Computed values

With r²SCAN with HSE06 band edges, we obtain for Pb on Al's site in α-Al2O3 (R-3c) (remark: such peaks were too low in GaN; this method missed its lab check on levels) an emission peak energy for radiative hole capture in charge state 0 of 2.86 eV.
With r²SCAN with HSE06 band edges, we obtain for Bi on Al's site in zinc-blende AlAs (F-43m) (remark: such peaks were too low in GaN) an emission peak energy for radiative hole capture in charge state 0 of 0.88 eV.
With r²SCAN with HSE06 band edges, we obtain for interstitial W in InAl7N8 (Cm) (an ordered alloy) (remark: a lower state may be missing; an unsure finite-size correction; such peaks were too low in GaN) a peak emission energy E_em for electron capture at charge +3 (if radiative) of 1.85 eV.
With r²SCAN with HSE06 band edges, we obtain for the point defect Sb_{Zn} in zinc-blende ZnSe (F-43m) (remark: such peaks were too low in GaN) an emission peak energy for radiative hole capture in charge state 0 of 1.29 eV.
Calculations on the point defect Zn_{i} in h-boron nitride (P6_3/mmc) with r²SCAN+rVV10 with HSE06 band edges (remark: a lower state may be missing; such peaks were too low in GaN) yield a peak emission energy E_em for electron capture at charge +1 (if radiative) of 2.05 eV.
Calculations on Ge on S's site in 3R-MoS2 (R3m) (on the 3a site with 3 Mo neighbours at a mean 2.40 Å) with r²SCAN+rVV10 with HSE06 band edges (remark: such peaks were too low in GaN) yield an emission peak energy for radiative hole capture in charge state -2 of 0.82 eV.
Calculations on the point defect Sn_{Zr} in zirconium silicate (ZrSiO4) (I4_1/amd) with r²SCAN with HSE06 band edges (remark: such peaks were too low in GaN) yield an emission peak energy for radiative hole capture in charge state -2 of 3.92 eV.
With r²SCAN with HSE06 band edges, we obtain for the point defect F_{i} in magnesium oxide (MgO) (Fm-3m) (remark: a lower state may be missing; such peaks were too low in GaN) a peak emission energy E_em for electron capture at charge 0 (if radiative) of 1.54 eV.
With r²SCAN with HSE06 band edges, we obtain for the point defect S_{Ge} in diamond-cubic germanium (remark: an unsure finite-size correction; such peaks were too low in GaN; this method missed its lab check on levels) an emission peak energy for radiative hole capture in charge state 0 of 0.33 eV.
Calculations on the point defect Zr_{Hf} in ferroelectric orthorhombic hafnium oxide with r²SCAN with HSE06 band edges (remark: the carriers may be the host's own; a charge may not be stable; such peaks were too low in GaN) yield an emission peak energy for radiative hole capture in charge state -4 of 4.61 eV.
Calculations on the point defect Ru_{i} in B-tantalum pentoxide with r²SCAN with HSE06 band edges (remark: a lower state may be missing; a charge may not be stable; such peaks were too low in GaN) yield a peak emission energy E_em for electron capture at charge +3 (if radiative) of 1.66 eV.
Calculations on the point defect Zn_{Y} in trigonal yttrium oxyfluoride with r²SCAN with HSE06 band edges (remark: such peaks were too low in GaN; this method missed its lab check on levels) yield a peak emission energy E_em for electron capture at charge 0 (if radiative) of 4.40 eV.
With r²SCAN+rVV10 with HSE06 band edges, we obtain for the point defect Ba_{W} in 2H-tungsten diselenide (P6_3/mmc) (remark: such peaks were too low in GaN) an emission peak energy for radiative hole capture in charge state -2 of 0.97 eV.
With r²SCAN with HSE06 band edges + a polaron self-interaction correction, we obtain for the point defect In_{Hf} in hafnium silicate (HfSiO4) (I4_1/amd) (remark: such peaks were too low in GaN; this method missed its lab check on levels) a peak emission energy E_em for electron capture at charge 0 (if radiative) of 5.02 eV.
Calculations on the point defect Ti_{Hf} in ordered Hf0.5Zr0.5O2 (Cmmm) with r²SCAN with HSE06 band edges (remark: such peaks were too low in GaN; this method missed its lab check on levels) yield an emission peak energy for radiative hole capture in charge state -1 of 2.87 eV.
With r²SCAN with HSE06 band edges + a polaron self-interaction correction, we obtain for the point defect Mg_{Ga} in β-gallium oxide (on the 4i site with 6 O neighbours at a mean 2.00 Å) (remark: such peaks were too low in GaN; this method missed its lab check on levels) a peak emission energy E_em for electron capture at charge 0 (if radiative) of 1.83 eV.
Calculations on interstitial Co in 3C-SiC (F-43m) with r²SCAN with HSE06 band edges (remark: a lower state may be missing; such peaks were too low in GaN) yield an emission peak energy for radiative hole capture in charge state 0 of 1.06 eV.
With r²SCAN+rVV10 with HSE06 band edges, we obtain for interstitial W in In4AsP3 (P-43m) (an ordered alloy) (remark: a lower state may be missing; such peaks were too low in GaN) an emission peak energy for radiative hole capture in charge state +1 of 0.51 eV.
Calculations on the point defect W_{i} in ferroelectric lithium tantalate with r²SCAN with HSE06 band edges (remark: a lower state may be missing; an unsure finite-size correction; the guest may have taken a host atom's site; such peaks were too low in GaN) yield an emission peak energy for radiative hole capture in charge state +5 of 1.93 eV.
Calculations on the point defect Hf_{Mo} in 2H-molybdenum ditelluride with r²SCAN+rVV10 with HSE06 band edges (remark: such peaks were too low in GaN) yield an emission peak energy for radiative hole capture in charge state -2 of 0.64 eV.
With r²SCAN with HSE06 band edges, we obtain for N on O's site in cubic Y2O3 (Ia-3) (remark: such peaks were too low in GaN; this method missed its lab check on levels) a peak emission energy E_em for electron capture at charge 0 (if radiative) of 2.26 eV.
Calculations on W on Zn's site in ZnInGaO4 (R3m) with r²SCAN with HSE06 band edges (remark: an unsure finite-size correction; such peaks were too low in GaN) yield an emission peak energy for radiative hole capture in charge state +3 of 1.03 eV.
Calculations on the point defect Mo_{Al} in ordered Ga0.125Al0.875N (Cm) (an ordered alloy, on the 4b site with 4 N neighbours at a mean 1.89 Å) with r²SCAN with HSE06 band edges (remark: such peaks were too low in GaN) yield a peak emission energy E_em for electron capture at charge +2 (if radiative) of 2.84 eV.
Calculations on the point defect Nb_{Hf} in 1T-hafnium disulfide (P-3m1) with r²SCAN+rVV10 with HSE06 band edges (remark: such peaks were too low in GaN; this method missed its lab check on levels) yield an emission peak energy for radiative hole capture in charge state 0 of 0.78 eV.